Calculations on the complex formed by B at the Ga position and Sc at the Ga position in wurtzite GaN (q = +1, S = 1/2, approximate Cs symmetry) with DD-PBE0 on HSE06 geometries yield a sum of B atomic spin populations of 0.00 electrons, a sum of Ga atomic spin populations of -0.01 electrons, a sum of N atomic spin populations of 1.01 electrons and a sum of Sc atomic spin populations of 0.00 electrons.
With hybrid DFT (HSE06), we obtain for B on Mg's site next to Ti on Mg's site in MgO (space group Fm-3m) (charge -1, spin 1, about Cs symmetry) a sum of B atomic spin populations of 0.38 electrons, a sum of Mg atomic spin populations of 0.04 electrons, a sum of O atomic spin populations of 0.28 electrons and a sum of Ti atomic spin populations of 1.30 electrons.